{"compound": "trigonal CdPbSSe", "space_group": "No. 156", "method": "r2SCAN+rVV10", "electron effective mass m* [m₀]": 0.75}
{"compound": "trigonal CaGa2Pd2Sr", "space_group": "No. 164", "method": "WC", "ΔH_f [eV atom⁻¹]": -0.68}